Simulation summary

Calculations on polar orthorhombic (Pca21) ZrO2 (+3% biaxially strained (001) film, homogeneous polarization reversal, O ions traversing the metal planes, Pbcm path) with HSE06 on r2SCAN+rVV10 geometries yield a calculated band gap (at the transition state) of 4.81 eV.

With DFT (r2SCAN), we obtain for w-GaN:Sc with Sc at 8.33% of cation sites (stress-free, Ga44Sc4N48 SQS supercell, one configuration) (remark: the same calculation in HSE06 missed its lab check) a calculated band gap (counting any defect levels) of 2.56 eV.

With DFT (r2SCAN), we obtain for vacancy-compensated Ba-doped HfO2 in the antipolar Pbca structure, 3.12% Ba on cation sites, 1.56% V_O on O sites (in-plane lattice fixed to the polar phase's (001) plane at +3% biaxial strain, most stable orientation of this phase, one Hf31BaO63 special quasirandom structure) (remark: not checked against measurements) a calculated band gap (counting any defect levels) of 4.60 eV.

Calculations on rock-salt MgO with 4 Be for Mg in 16 formula units (one quasi-random cell, (111) film clamped to the lattice of TiN, space group P1) with DD-PBE0 on r2SCAN+rVV10 geometries (remark: not checked against measurements; for one orientation of the dopants) yield a calculated band gap of 7.64 eV.

Calculations on Sc-doped m-Hf0.5Zr0.5O2 (P21/c), 6.25 cat% Sc, with 1.56% compensating O vacancies (in-plane lattice fixed to the polar phase's (001) plane at -2% biaxial strain, most stable orientation of this phase, one Hf15Zr15Sc2O63 special quasirandom structure) with HSE06 on r2SCAN+rVV10 geometries (remark: not checked against measurements) yield a calculated band gap (counting any defect levels) of 5.18 eV.

With HSE06 on r2SCAN+rVV10 geometries, we obtain for Dy-doped α-PbO2-type TiO2 (2 Dy_Ti + 1 V_O per 16 f.u.) (lowest-energy configuration found, zero stress, space group P1) (remark: not checked against measurements; the α-PbO2-type cell is partly reconstructed; the α-PbO2-type cell's phonons weren't tested; 4f levels left out) a calculated band gap of 4.22 eV.

With DFT (r2SCAN), we obtain for polar orthorhombic (Pca21) HfO2 with Sc on 6.25% of the cation sites and W on 3.12% of the cation sites (stress-free, Hf29Sc2WO64 SQS supercell, one configuration) (remark: not checked against measurements) a calculated band gap (counting any defect levels) of 2.91 eV.

With HSE06 on r2SCAN+rVV10 geometries, we obtain for Y-doped, O-deficient Pca2_1 ZrO2 with Y on 6.25% of cation sites and O vacancies on 1.56% (charge-compensating) plus 3.12% (uncompensated) of the O sites (0 GPa, one Zr30Y2O61 quasirandom supercell, spatially uniform +P to −P switching, cross-plane oxygen motion through Pbcm) a calculated band gap (at the transition state) of 1.16 eV.